Calculations on HfZr₂N₄ (space group Pnma) with DFT-r2SCAN yield a computed electronic band gap of 0.7 eV. Calculations on InGeTe3 (space group P-31m) with DFT-HSE06 yield a computed electronic band gap of 1.1 eV. Calculations on TiFeOs₂ (space group Fm3̄m) with DFT-r2SCAN yield a computed electronic band gap of 0.0 eV. With DFT-HSE06, we obtain for LaYO3 (space group R-3) a computed electronic band gap of 5.5 eV. With DFT-HSE06, we obtain for CsAgMoS₄ (space group P4/n) a computed electronic band gap of 2.0 eV. With HSEsol, we obtain for double perovskite Cs₂CuSbCl₆ a computed electronic band gap of 1.7 eV. In experiments on Cs2CuSbCl6 (double perovskite, Fm-3m), the optical gap is 1.5 eV (film, 298 K, direct, UV-Vis Tauc plot). With r2SCAN+rVV10, we obtain for Cu₂Ta₂Se₅ (space group P2) a computed electronic band gap of 0.0 eV. With r2SCAN+rVV10, we obtain for Cu4OSe (space group Cmc21) a computed electronic band gap of 0.6 eV. With DFT-HSE06, we obtain for Ga₂GeSi₂Te₃ (space group R3m) a computed electronic band gap of 0.0 eV. Calculations on La₃Hf₄N₃ (space group P312) with DFT-r2SCAN yield a computed electronic band gap of 0.0 eV. Calculations on Ba₄Mn₂ScSbO₁₀F (space group I4₁md) with DFT-HSE06 yield a computed electronic band gap of 1.8 eV. Calculations on Ge₂Se₅ (space group C222₁) with r2SCAN+rVV10 yield a computed electronic band gap of 1.4 eV. Calculations on InNbWN₄ (space group P1̄) with DFT-r2SCAN yield a computed electronic band gap of 0.0 eV. Calculations on Na₂MgSc₂Te₅ (space group P3m1) with DFT-HSE06 yield a computed electronic band gap of 1.2 eV. With DFT-r2SCAN, we obtain for HfTi₂Cr₃Ge₃ (space group Amm2) a computed electronic band gap of 0.0 eV. Calculations on pyrochlore Y₂Mn₂O₇ with DFT-HSE06 yield a computed electronic band gap of 2.7 eV.